Formula & Case & Functional & Remark & Result \\
\hline
the reaction Al(C2H5)3* → Al(C2H5)2* + C2H5* on Al-terminated RuAl(100) precovered with 1.9 tmm per nm² & 1.07 nm² cell, tmm: trimethylenemethane & harmonic transition-state theory on r2SCAN+rVV10//rev-vdW-DF2 & the same calculation in rev-vdW-DF2 missed its lab check on clean surfaces' barriers; the barrier may be too high, as the path starts above the reactants' lowest state; may be too fast, as any rise to the separated fragments isn't counted & log10(k$_f$/s⁻¹) at 200 °C -1.5; log10(k$_f$/s⁻¹) at 300 °C 1.0; log10(k$_f$/s⁻¹) at 400 °C 2.8; log10(s$_r$) at 300 °C, with s$_r$ the reactive sticking coefficient without blocking by the layer -3.0 \\
reaction chain-C6* → CCCCC* + C* on Al/Rh-terminated RhAl(110) & chain-C6: a chain of bare carbon atoms & harmonic transition-state theory on RPBE//rev-vdW-DF2 & - & log10(k$_f$/s⁻¹) at 200 °C -12.9; log10(k$_f$/s⁻¹) at 300 °C -8.5; log10(k$_f$/s⁻¹) at 400 °C -5.4; log₁₀(k_−1/s⁻¹), reverse step, per site with θ = 1 for each reacting adsorbate, T = 300 °C 4.5 \\
the reaction Ir(CH2CHCH2)3* + H* → Ir(CH2CHCH2)2* + CH3CHCH2* on Ir(111) & - & harmonic transition-state theory on optB88-vdW//rev-vdW-DF2 & the same calculation in rev-vdW-DF2 missed its lab check on barriers; only an estimate, as no saddle converged & lg(k$_f$/s⁻¹) at 200 °C, site-normalised, unit coverages 4.3; lg(k$_f$/s⁻¹) at 300 °C, site-normalised, unit coverages 5.9; lg(k$_f$/s⁻¹) at 400 °C, site-normalised, unit coverages 6.9; log₁₀(k_−1/s⁻¹), reverse step, per site with θ = 1 for each reacting adsorbate, T = 300 °C -16.8 \\
reaction Ru(CH3C(O)CHC(CH2)O)(acac)2* → Ru(acac)2* + CH3C(O)CHC(CH2)O* on Ru(0001) precovered with 15.7 Si per nm² & 1.59 nm² cell, acac: acetylacetonate & harmonic transition-state theory on rev-vdW-DF2 & this method missed its lab check on clean surfaces' barriers; the search may have missed a lower arrangement of the layer & log10(k$_f$/s⁻¹) at 200 °C 8.5; log10(k$_f$/s⁻¹) at 300 °C 9.3; log10(k$_f$/s⁻¹) at 400 °C 9.8; log₁₀(k_−1/s⁻¹), reverse step, per site with θ = 1 for each reacting adsorbate, T = 300 °C -11.9 \\
the reaction MoCl2* → MoCl* + Cl* on Mo(321) & - & harmonic transition-state theory on r2SCAN+rVV10//rev-vdW-DF2 & the same calculation in rev-vdW-DF2 missed its lab check on barriers & log10(k$_f$/s⁻¹) at 200 °C 11.7; log10(k$_f$/s⁻¹) at 300 °C 11.9; log10(k$_f$/s⁻¹) at 400 °C 12.1; log₁₀(k_−1/s⁻¹), reverse step, per site with θ = 1 for each reacting adsorbate, T = 300 °C 8.0 \\
surface reaction Al(N(CH$_3$)$_2$)(CH$_3$O)(ads) → Al(CH$_3$O)(ads) + N(CH$_3$)$_2$(ads) on the Al termination of Al$_3$Ta(110) & - & harmonic transition-state theory on RPBE//rev-vdW-DF2 & - & log10(k$_f$/s⁻¹) at 200 °C 2.3; log10(k$_f$/s⁻¹) at 300 °C 4.3; log10(k$_f$/s⁻¹) at 400 °C 5.7; log₁₀(k_−1/s⁻¹), reverse step, per site with θ = 1 for each reacting adsorbate, T = 300 °C 8.8 \\
loss of one H atom from adsorbed CH$_2$CCCHCHCH to the Rh(211) surface, leaving CH$_2$CCCHCHC* and H* & - & harmonic transition-state theory on optB88-vdW//rev-vdW-DF2 & the same calculation in rev-vdW-DF2 missed its lab check on barriers & log10(k$_f$/s⁻¹) at 200 °C 8.7; log10(k$_f$/s⁻¹) at 300 °C 9.5; log10(k$_f$/s⁻¹) at 400 °C 10.1; log₁₀(k_−1/s⁻¹), reverse step, per site with θ = 1 for each reacting adsorbate, T = 300 °C 6.5 \\
dissociation step SiClCH₃(a) → CH₃(a) + SiCl(a) on the Si-terminated (101̄1) slab of hexagonal MoSi₂ & - & harmonic transition-state theory on optB88-vdW//rev-vdW-DF2 & the same calculation in rev-vdW-DF2 missed its lab check on barriers & log10(k$_f$/s⁻¹) at 200 °C -0.3; log10(k$_f$/s⁻¹) at 300 °C 2.0; log10(k$_f$/s⁻¹) at 400 °C 3.5; log₁₀(k_−1/s⁻¹), reverse step, per site with θ = 1 for each reacting adsorbate, T = 300 °C 1.3 \\
formation of CHCC* and an adsorbed hydrogen atom from CHCHC* on silicon-terminated C49-type TiSi$_2$(021) (Miller indices for a < c < b) & - & harmonic transition-state theory on RPBE//rev-vdW-DF2 & a much lower path may exist & log10(k$_f$/s⁻¹) at 200 °C -2.5; log10(k$_f$/s⁻¹) at 300 °C 0.3; log10(k$_f$/s⁻¹) at 400 °C 2.2; log₁₀(k_−1/s⁻¹), reverse step, per site with θ = 1 for each reacting adsorbate, T = 300 °C 3.2 \\
reaction Ni(CH2CHCH2)(Cp)* → Ni(Cp)* + CH2CHCH2* on Si-terminated NiSi2(111) & - & harmonic transition-state theory on r2SCAN+rVV10//rev-vdW-DF2 & the same calculation in rev-vdW-DF2 missed its lab check on barriers; DFT didn't follow the whole path & log10(k$_f$/s⁻¹) at 200 °C 9.5; log10(k$_f$/s⁻¹) at 300 °C 10.3; log10(k$_f$/s⁻¹) at 400 °C 10.8; log₁₀(k_−1/s⁻¹), reverse step, per site with θ = 1 for each reacting adsorbate, T = 300 °C 0.0; log10 of the reactive sticking coefficient at 300 °C 0.0 \\
the reaction CH2NH2* → CHNH2* + H* on Ni(111) & - & harmonic transition-state theory on optB88-vdW//rev-vdW-DF2 & the same calculation in rev-vdW-DF2 missed its lab check on barriers & log10(k$_f$/s⁻¹) at 200 °C 6.9; log10(k$_f$/s⁻¹) at 300 °C 7.9; log10(k$_f$/s⁻¹) at 400 °C 8.7; log₁₀(k_−1/s⁻¹), reverse step, per site with θ = 1 for each reacting adsorbate, T = 300 °C 7.8 \\
MoO$_2$Cl$_2$* + SiH$_3$* -> MoO$_2$Cl* + SiH$_3$Cl* on Si-terminated Mo$_5$Si$_3$ (110) & - & harmonic transition-state theory on RPBE//rev-vdW-DF2 & - & lg(k$_f$/s⁻¹) at 200 °C, site-normalised, unit coverages 1.1; lg(k$_f$/s⁻¹) at 300 °C, site-normalised, unit coverages 3.2; lg(k$_f$/s⁻¹) at 400 °C, site-normalised, unit coverages 4.7; log₁₀(k_−1/s⁻¹), reverse step, per site with θ = 1 for each reacting adsorbate, T = 300 °C 1.2 \\
the reaction cyclo[CCCHCHCH]* → CCHCHCHC* on Al/Co-terminated CoAl(110) & - & harmonic transition-state theory on r2SCAN+rVV10//rev-vdW-DF2 & the same calculation in rev-vdW-DF2 missed its lab check on barriers; the slab's lower magnetic state isn't used & log10(k$_f$/s⁻¹) at 200 °C 7.2; log10(k$_f$/s⁻¹) at 300 °C 8.2; log10(k$_f$/s⁻¹) at 400 °C 8.9 \\
the reaction SiCl3CH2CHCH2* → SiCl2CH2CHCH2* + Cl* on Si-terminated MnP-type RhSi(011) (axes b < a < c) & - & harmonic transition-state theory on optB88-vdW//rev-vdW-DF2 & the same calculation in rev-vdW-DF2 missed its lab check on barriers & log10(k$_f$/s⁻¹) at 200 °C 2.6; log10(k$_f$/s⁻¹) at 300 °C 4.4; log10(k$_f$/s⁻¹) at 400 °C 5.6; log₁₀(k_−1/s⁻¹), reverse step, per site with θ = 1 for each reacting adsorbate, T = 300 °C -5.5; log10 of the reactive sticking coefficient at 300 °C -4.5 \\
reaction Ti(CH3CH(CH3)OH)(CH3CH(CH3)O)2N* → Ti(CH3CH(CH3)O)2N* + CH3CH(CH3)OH* on N/Ti-terminated TiN(100) & - & harmonic transition-state theory on rev-vdW-DF2 & this method missed its lab check on barriers & log10(k$_f$/s⁻¹) at 200 °C 9.0; log10(k$_f$/s⁻¹) at 300 °C 9.7; log10(k$_f$/s⁻¹) at 400 °C 10.3; log₁₀(k_−1/s⁻¹), reverse step, per site with θ = 1 for each reacting adsorbate, T = 300 °C 12.2 \\
surface reaction Al(C$_2$H$_5$)$_3$F* → Al(C$_2$H$_5$)$_3$* + F* on the Al-terminated γ-TiAl(110) surface & - & harmonic transition-state theory on RPBE//rev-vdW-DF2 & the surface itself rearranges; DFT didn't follow the whole path & log10(k$_f$/s⁻¹) at 200 °C -3.1; log10(k$_f$/s⁻¹) at 300 °C -0.5; log10(k$_f$/s⁻¹) at 400 °C 1.3; log₁₀(k_−1/s⁻¹), reverse step, per site with θ = 1 for each reacting adsorbate, T = 300 °C 6.6 \\